1. scandium niobate in #36, +1.6% biaxial strain in the (001) plane: DFT-PBEsol lowest optical phonon at the zone centre (negative if imaginary) -52.40 cm⁻¹
2. ordered K0.5Na0.5TlO in #8: DFT-HSE06 bulk modulus 20 GPa
3. CaRuSn in P4/nmm: DFT-PBEsol bulk modulus 60 GPa
4. HfThF8 in #119: EV93 (remark: doubtful) hole mass (harmonic mean over directions) 3.334 m_e
5. NiZnSn2O6 in #146: SevenNet-l3i5 (machine-learned potential) elastic constant C44 38.73 GPa, Poisson's ratio (Hill average) 0.345, longitudinal speed of sound in a polycrystal 5.771 km/s, transverse speed of sound in a polycrystal 2.805 km/s, elastic Debye temperature 413.1 K
6. krypton in #223, at 6 GPa: DFT (LDA) (remark: without LO-TO splitting) highest zone-center phonon frequency 196 cm⁻¹
7. In4AlAs2Bi3 in Imm2: DFT-HSE06 (remark: doubtful: it includes the strain energy of another functional's geometry) formation energy -0.2 eV per atom
8. Gd3ScN in Pm-3m: DFT-PBEsol density 7.639 g/cm³, mean distance to the nearest neighbour 2.636 Å, lattice constant a 4.868 Å, mean distance from the N site to its 6 nearest neighbours 2.434 Å